Formula; Symmetry; System; Theory; Remark; Surface energy γ [J/m^2]
FeTiSb (110); F4̄3m; 10.4 Å thick film; BLYP; doubtful: it includes the strain energy of another functional's geometry; 1.2